ZnTi3O (space group Pm-3m) by r2SCAN+rVV10 => energy of formation -1.26 eV/atom
Ni5Zr3 (space group Cmcm) by r2SCAN meta-GGA => net moment 0.00 μB/atom
Bi31Ca16SbO64 (space group Cm) by r2SCAN+rVV10 => computed band gap 2.00 eV
SrTe3O8 (space group P4_2/m), Si_Te by r2SCAN, against HSE06's band edges => defect's acceptor level, above the valence-band top 2.34 eV
La3BiO7 (space group Cmcm) by r2SCAN+rVV10 => bulk modulus 139 GPa
GaMg2AgTe4 (space group I-42m) by HSE06 hybrid DFT => computed least direct gap 2.18 eV, computed band gap with spin-orbit coupling 1.94 eV
V5Sr3O12 (space group Ia-3d) by r2SCAN meta-GGA => net moment 0.35 μB/atom
Sn3Cu8AsS12 (space group P1), (001) surface by r2SCAN meta-GGA => surface energy 0.24 J/m2
HgNa2SiSe4 (space group I-42m) by HSE06 hybrid DFT => computed band gap 2.25 eV
Cu3Hg2In3Te8 (space group P-4) by HSE06 hybrid DFT => computed band gap 0.73 eV
rh-indium sesquioxide by r2SCAN+rVV10 => computed least direct gap 1.84 eV; vs experiment: In2O3 (cubic, Ia-3): band gap = 2.8 eV
L21 FeRu2Si, (110) surface by r2SCAN+rVV10 => work function 4.76 eV
ordered Hg0.4Cd0.4Zn0.2Te (space group I-4m2) by r2SCANh => energy of formation -0.46 eV/atom
GaCdSbS (space group R3m), (11-20) surface by HSE06, as a correction to r2SCAN+rVV10 => ionisation energy by HSE06 4.98 eV, electron affinity by HSE06 4.01 eV
Ba2MgB6O12 (space group R-3) by r2SCAN meta-GGA => shear modulus 35 GPa, Young's modulus 89 GPa
Fe15CoRb16F48 (space group Fmmm) by r2SCAN+U => energy of formation -2.78 eV/atom
Mg2Si (space group Fm-3m) by DD-RSH-CAM => computed band gap 0.54 eV; vs experiment: band gap = 0.78 eV (antifluorite)
ZnCu2GeTeS3 (space group Cm), (110) surface, against: water by HSE06, as a correction to r2SCAN+rVV10 (remark: from the mean of two unlike faces) => ionisation energy by HSE06 5.29 eV, electron affinity by HSE06 4.12 eV
AlTa4C3 (space group P6_3/mmc), H_i by r2SCAN meta-GGA => binding energy of one added H atom -0.64 eV, volume that one added H atom takes up 0.9 Å³, change of the cell's net moment with one H atom added 0.00 μB
MgMn2Mo3O12 (space group P2/c) by r2SCAN+U => shear modulus 33 GPa, Young's modulus 91 GPa
ordered PbSe0.5S0.5 (space group R-3m) by r2SCAN+rVV10 => energy of formation -0.67 eV/atom
Mn4CsS8 (space group R-3m) by r2SCAN meta-GGA => energy of formation -0.94 eV/atom
ZrHfO (space group P2_1/c), (011) surface by RPBE => adsorption energy of N by RPBE -2.87 eV
BeCu7Sr8F32 (space group Immm) by r2SCAN+U => volume 13.9 Å³/atom
ordered BeSn0.0625Ge0.9375As2 (space group P-4) by r2SCANh => energy of formation -0.26 eV/atom
NpTm2O6 (space group P4_2/mnm) by r2SCAN meta-GGA => energy of formation -3.62 eV/atom
BaZnOTe (space group P63mc) by r2SCAN+rVV10 => net moment 0.00 μB/atom
SmKSe2 (space group R-3m) by DD-RSH-CAM (remark: 4f levels left out) => computed band gap by DD-RSH-CAM 3.22 eV
Ga2Rb2Se3 (space group C2/m) by r2SCAN+rVV10 => bulk modulus 30 GPa
LaYS3 (space group P21/m), (102) surface by r2SCAN meta-GGA => surface energy 0.79 J/m2
SnHg7Cu16Ge8S32 (space group Cm) by r2SCANh => energy of formation -0.41 eV/atom
ordered Al2CSe0.5S0.5 (space group I-4), Te_Se by the study of a defect (r2SCAN, against HSE06's band edges) => defect's formation energy in mid-gap, under the growth that favours it 0.93 eV, defect's formation energy in mid-gap on its cheapest site, under the growth that favours it 0.93 eV